First-principles data

Crystal  Symmetry  Case  Method  Remark  Result  experimental value
ordered CdBr1.5I0.5  No. 187  -  TPSS  -  orientationally averaged effective hole mass (harmonic average) 1.732 m₀  -
ordered In0.5Ga1.5O3  No. 8  at p = 6 GPa  PBE+D3(BJ)  doubtful  orientationally averaged effective hole mass (harmonic average) 0.875 m₀  -
LiAgP2Se6  C2  -  DFT (PBE)  -  orientationally averaged effective hole mass (harmonic average) 0.438 m₀  -
AlScLa2O6  No. 123  at p = 2 GPa  DFT (PBEsol)  doubtful  orientationally averaged effective hole mass (harmonic average) 0.911 m₀  -
GeSn2S3Se3  -  atomically thin sheet  DFT (PBEsol)  -  orientationally averaged effective hole mass (harmonic average) 0.331 m₀  -
AlGa5P6  No. 21  (001)-plane biaxial strain: +2.4%  PBEsol+D3(BJ)  -  orientationally averaged effective hole mass (harmonic average) 0.225 m₀; strain-induced change in total energy 9.286 meV/atom; mean in-plane stress (negative in compression) 3.046 GPa  -
zinc-blende ZnTe  -  +3.6% (001) biaxial strain, out-of-plane dimension fixed  WC  -  orientationally averaged effective hole mass (harmonic average) 0.121 m₀  unstrained ZnTe (zincblende, F-43m): hole mass = 0.65 m_e (300 K)
VTa3O10  No. 6  (001)-plane biaxial strain: +1.6%  r2SCAN meta-GGA  -  orientationally averaged effective hole mass (harmonic average) 2.436 m₀; strain-induced change in total energy 5.165 meV/atom; mean in-plane stress (negative in compression) 3.958 GPa  -